Q: What does PBEsol give for the (11-20) surface of InGa4As4Sb [R3m] (8.3 Å film)?
A: The average nearest-neighbor distance ⟨dNN⟩ is 2.478 angstrom, the height difference between the highest and lowest nuclei in the film is 7.234 angstrom and the shortest nearest-neighbor distance is 2.425 angstrom.

Task: estimate the PBEsol result for the Ga₂AlN₃(112̄0) surface [P3m1, trigonal] (9.5 Å thick).
Answer: average nearest-neighbor distance ⟨dNN⟩ 1.876 angstrom, height difference between the highest and lowest nuclei in the film 8.028 angstrom and shortest nearest-neighbor distance 1.795 angstrom

Task: estimate the PBEsol result for the ilmenite-type LiNbO₃(0001) surface (18.9 Å thick).
Answer: average nearest-neighbor distance ⟨dNN⟩ 1.926 angstrom, height difference between the highest and lowest nuclei in the film 17.16 angstrom and shortest nearest-neighbor distance 1.882 angstrom

Task: estimate the PBEsol result for the β-LiAsSe₂(0 1 0) surface (10.8 Å thick).
Answer: average nearest-neighbor distance ⟨dNN⟩ 2.454 angstrom, height difference between the highest and lowest nuclei in the film 8.348 angstrom and shortest nearest-neighbor distance 2.328 angstrom

Q: What does PBEsol give for the C54-TiSi₂(0 0 1) surface (6.4 Å thick)?
A: The average nearest-neighbor distance ⟨dNN⟩ is 2.535 angstrom, the height difference between the highest and lowest nuclei in the film is 4.309 angstrom and the shortest nearest-neighbor distance is 2.518 angstrom.

Q: What does PBEsol give for the (001) surface of PtS2 [Pnnm] (9.2 Å film)?
A: The average nearest-neighbor distance ⟨dNN⟩ is 2.249 angstrom, the height difference between the highest and lowest nuclei in the film is 7.167 angstrom and the shortest nearest-neighbor distance is 2.118 angstrom.

Q: What does PBE give for the scheelite LaNbO₄(0 0 1) surface (11.7 Å thick)?
A: The average nearest-neighbor distance ⟨dNN⟩ is 1.965 angstrom, the height difference between the highest and lowest nuclei in the film is 10.59 angstrom and the shortest nearest-neighbor distance is 1.832 angstrom.

Q: What does r²SCAN give for the antifluorite K₂O(1 1 0) surface (11.2 Å thick)?
A: The average nearest-neighbor distance ⟨dNN⟩ is 2.682 angstrom, the height difference between the highest and lowest nuclei in the film is 9.068 angstrom and the shortest nearest-neighbor distance is 2.605 angstrom.